Simulation summary

| formula | case | theory | remark | result |
|---|---|---|---|---|
| regular Si-Si bond plus S near the SiO2-on-Si(001) interface | in the amorphous SiO2, 0.2 Å away from interface 2 | DFT (r2SCAN) | one site in one model; includes a wider rearrangement of the stack; not checked against measurements | energy released on binding a free S atom, with the defect in charge state 0 both before and after 2.56 eV; energy gained on binding a free sulfur atom when the Fermi level lies at the valence band maximum of silicon 2.56 eV; binding energy Eb with respect to a free S atom (EF at Si mid-gap, Eb > 0 if bound) 2.56 eV; E_bind (isolated S atom reference, EF = E_CBM(Si), > 0 if bound) 2.56 eV |
| O vacancy with added S near the amorphous HfO2/amorphous In2O3 interface | in the amorphous HfO2, 5.4 Å away from interface 1 | hybrid DFT (HSE06) | one site in one model; not checked against measurements | energy released on binding a free S atom, with the defect in charge state +1 both before and after 3.56 eV; energy released on binding a free S atom, with the defect in charge state 0 both before and after 5.43 eV |